First-principles data

gas-phase reaction of the precursor Ir(hfac)(CO)2 with the co-reactant CH3CH2I, giving Ir(C2H5)(hfac)I(CO)2 by oxidative addition, hfac: hexafluoroacetylacetonate; ωB97X-D3(BJ) (remark: the path may end in a higher isomer of the product); r(C···I) in the product (cleaved bond): 4.81 angstrom; Mayer bond order (MBO) of the cleaved C–I bond in the product: 0.16; distance between the newly bonded Ir and C atoms in the product: 2.11 angstrom; Mayer bond order of the new Ir-C bond in the product: 0.82; distance between the newly bonded Ir and I atoms in the product: 2.71 angstrom; Mayer bond order of the new Ir-I bond in the product: 0.68